Calculated properties

Formula  Symmetry  Case  Theory  Remark  Average surface stress (fxx + fyy)/2 (positive in tension) [N/m]
(101̄2) trigonal Ca₂BaSe₃ surface  P3̄m1  outermost layer Ca2BaSe3, subsurface Ca2BaSe3  r2SCAN+rVV10  -  0.9
(100) orthorhombic GaSr₃P₃ surface  Cmce  outermost layer 2 Sr, subsurface 2 P  r2SCAN+rVV10  -  0.9
(010) orthorhombic Bi₃Ba₆O surface  Cmc2₁  outermost layer 2 Ba, subsurface Ba and 2 Bi  r2SCAN+rVV10  -  0.1
(110) triclinic Fe₂Rb₄S₅ surface  P1̄  outermost layer Rb, subsurface 2 Rb  r2SCAN+rVV10  -  0.2
(111) L12 IrMn₃ surface  Pm3̄m  outermost layer IrMn3, subsurface IrMn3  r2SCAN  -  1.1
(111̄) monoclinic MoPb₂O₅ surface  C2/m  outermost layer Pb, subsurface O  r2SCAN  -  0.4
monoclinic WO2  P21/c  (010) surface, ending in O over O and W  r2SCAN+U  -  0.7
(111̄) monoclinic DyK₃As₂S₈ surface  C2/c  outermost layer half a plane of K, subsurface K and S  r2SCAN+rVV10  4f levels left out  0.1
(101̄1) trigonal Sc₁₀Ge₆C surface  P3̄1m  outermost layer Sc, subsurface Ge  r2SCAN  -  0.8
(112) tetragonal Ba₅Si₃ surface  P4/ncc  outermost layer Ba, subsurface Ba and Ba  r2SCAN  -  0.9
NbW5  Cmmm  (010) surface, ending in half a plane of NbW over 2 W  r2SCAN  -  2.5
(101) tetragonal Bi₃Ba₅O surface  I4/mcm  outermost layer half a plane of Ba, subsurface Bi, pattern: 1 of 2 that end so  r2SCAN+rVV10  -  0.4
(021) orthorhombic Zn₃Sc₂ surface  Cmcm  outermost layer ScZn, subsurface Zn  r2SCAN  -  0.5
(0001) trigonal Ti₁₀Si₇ surface  P3̄1m  outermost layer half a plane of Ti₂Si, subsurface 3 Si  r2SCAN  -  2.8
NiCu2Zn5  I4/mmm  (101) surface, ending in half a plane of Zn over Zn and Cu  r2SCAN  -  1.4
(112) tetragonal CdMgS₂ surface  P4̄m2  outermost layer CdMgS2, subsurface CdMgS2  r2SCAN  -  0.0